DFT results

crystal  symmetry  theory  result  expt.
Ti4Mo  R-3m, no. 166  DFT-PBEsol  basal-plane ρe-ph at 300 K 72.01 uOhm cm; 300 K lattice-scattering resistivity along c 59.96 uOhm cm; dimensionless electron–phonon coupling λel-ph 0.943; electronic mean free path at T = 300 K 2.364 nm  Ti0.8Mo0.2 (alloy, Im-3m): resistivity = 118 μΩ cm (298 K)
CoPtNi2GeSi  P4mm, no. 99  DFT (LDA)  V/N 12.0 Å³/atom  -
Se (selenium)  P3221, no. 154  r2SCAN+D3(BJ)  ρ 4.602 g/cc; mean distance to the closest neighbouring atom 2.352 angstrom; lattice constant a 7.804 angstrom; lattice parameter c 4.862 angstrom; minimum Se–neighbor distance d_min 2.346 angstrom  Se (phase not stated): density = 4.79 g/cm³ (given as specific gravity)
MgCdSeTe  R3m  DFT-r2SCAN  V/N 30.8 Å³/atom  -